[DFT (r2SCAN)] beta-carborundum, Sr_Si defect: shortest Sr–C separation, defect charge +1 = 2.33 Å, displacement of Sr from the lattice site in charge state +1 = 0.12 Å, shortest Sr–C separation, defect charge -1 = 2.28 Å, displacement of Sr from the lattice site in charge state -1 = 0.21 Å
[DFT (r2SCAN)] TiN(001)/m-ZrO2(010)/TiN(001) stack with 5.5 excess O nm⁻² and an interstitial C, 1.3 angstrom from the electrode's outer atomic plane at interface no. 1, 9.2×10¹³ per square centimetre (remark: one site in one model; not checked against measurements): formation energy at the electrode's Fermi level (against graphite) = 2.52 eV
[r²SCAN+rVV10] InCl3 adsorbed on bare Ir(111), coverage 0.98 per nm², intact (remark: at best metastable, as a reacted form is lower in r2SCAN+rVV10): shortest In-Ir bond length between adsorbate and surface = 2.57 Å, shortest Cl-Ir bond length between adsorbate and surface = 2.41 Å, largest Δd(In-Cl) on adsorption = 0.318 Å
[HSE06 (relaxed in HSE06)] self-trapped holes (peroxide, charge state +2) in amorphous In-Zn-O (In:Zn = 1:1), on atoms within a few Å of an O site at the top of the valence band, originally bonded to Zn at 2.00 Å, In at 2.09 Å, Zn at 2.09 Å, In at 2.17 Å (remark: a learned potential made the glass; not checked against measurements, and a related check on crystals missed; one site in one model): effective U parameter (correlation energy) = -1.15 eV
[r²SCAN on r²SCAN+rVV10 geometries] bare Cu(111) surface, O atom (bonded to H and C, and to Cu of the surface) of intact adsorbed EtOH, coverage = 1.14/nm2: net Bader charge of the oxygen atom in the ground state = -1.20 e, QTAIM charge of O in the presence of the core hole, including the hole's charge = -0.82 e, Bader electrons gained by the adsorbate upon core-hole creation (overestimates the charge transfer) = 0.40
[LAK on r²SCAN geometries] a-In-Ga-O (cation ratio In:Ga = 1:1), Ga atom (bonded to 5 O; 3.28 Å from the defect) at an O vacancy (charge +2; the missing O was bonded to 2 In and 1 Ga; nearest metals In at 2.1 Å, In at 2.7 Å, Ga at 3.0 Å, Ga at 3.1 Å and Ga at 3.2 Å) (remark: such values missed their lab check; a learned potential made the glass; includes a lasting rearrangement of the glass): ⁷¹Ga NMR quadrupolar coupling parameter C_Q = -8.9 MHz
[rev-vdW-DF2] H2 on the (111) surface of rhodium precovered with 7.0 chlorine atoms per nm², supercell area of 1.01 nm²: net atoms-in-molecules (AIM) charge of the adsorbate = 0.00 e, change in work function due to adsorption = 0.09 eV, maximum harmonic vibrational wavenumber of the adsorbate = 4285 cm^-1
[r²SCAN+rVV10] one Mo atom on free-standing graphene with a divacancy rebuilt as three pentagons and three heptagons, where it lands, in a periodic sheet of 70 atoms: work function of the atom-bearing side = 3.64 eV